Simulation summary

compound	space group	case	functional	mean atomic volume [Å³ per atom]
Hf3ZrC2	Pm	+1% uniaxial strain along [010]	GGA-PBEsol	16
ordered BaMg0.75Cd0.25	#123	-	GGA-PBEsol	38